formula & case & theory & remark & result \\
\hline
W substituting for Ni at the Σ3 (112)[1-10] symmetric tilt grain boundary in CsCl-type NiAl & substituting on the most compressed Ni site, one solute atom per 0.80 nm² & DFT (r2SCAN) & not checked against measurements & ΔE_seg from a substitutional site in bulk NiAl (negative = attractive) 0.08 eV \\
Mo on the Al site at the coincidence interface between NiAl(110) and O-terminated α-quartz SiO₂(0001) & on the highest-compression Al site, 1 solute per 1.74 nm², 15:8 surface-cell ratio, 30° in-plane rotation, SiO₂ under 2.9% and 0.8% strain & DFT (r2SCAN) & not checked against measurements; an idealized interface, with no sites tried inside the SiO2; the partner has distorted & ΔE_seg from a substitutional site in bulk NiAl (negative = attractive) 1.27 eV \\
Ru substituting for Al at the NiAl(110)/Ta-terminated WC-type TaN(0001) coincidence interface & on the highest-compression Al site, 1 solute per 1.51 nm², 13:20 surface-cell ratio, 16.1° in-plane rotation, TaN under 1.5% and -0.6% strain & DFT (r2SCAN) & not checked against measurements; an idealized interface, with no sites tried inside the TaN & ΔE_seg from a substitutional site in bulk NiAl (negative = attractive) -0.49 eV \\
Cu substituting for Ni at the coincidence interface of NiAl(110) with two sheets of graphene & one solute atom per 1.04 nm², matched at 9:20 surface cells, rotated by 30°, graphene strained by 0.8% and -1.2% & r²SCAN+rVV10 & not checked against measurements; an idealized interface, with no sites tried inside the graphene & solute segregation energy to the energetically preferred site from a substitutional site in bulk NiAl (negative if bound) -0.38 eV \\
substitutional Si on the Ni sublattice at the NiAl(110)/N-terminated wurtzite AlN(0001̄) coincidence interface & substituting for Ni 2.8 Å from the interface plane, one solute atom per 0.93 nm², matched at 8:11 surface cells, rotated by 12.4°, AlN strained by 3.7% and -2.7% & DFT (r2SCAN) & not checked against measurements; an idealized interface, with no sites tried inside the AlN & ΔE_seg from a substitutional site in bulk NiAl (negative = attractive) -2.55 eV \\
Cu substituting for Al at the NiAl(110)/Si-terminated 3C-SiC(111) coincidence interface & solute coverage 1 atom per 1.16 nm², 10:14 coincidence cell, 10.9° rotation, SiC strained 1.4% and -0.6% & RPBE & not checked against measurements; an idealized interface, with no sites tried inside the SiC & solute segregation energy to the energetically preferred site from a substitutional site in bulk NiAl (negative if bound) -0.24 eV \\